First-principles data

crystal & symmetry & theory & maximum on-site magnetic moment [Bohr magnetons] & magnetization [T] & modulus of the electron spin polarization P(E$_F$) [%] & ferromagnetic stabilization energy relative to the lowest competing magnetic order [meV per magnetic atom] \\
\hline
YMnSi & Pnma & DFT (r2SCAN) & 3.65 & 0.00 & 0.0 & -119 \\
CsPd$_2$As$_2$ & P4/mmm & DFT (r2SCAN) & 0.14 & 0.04 & 49 & 2 \\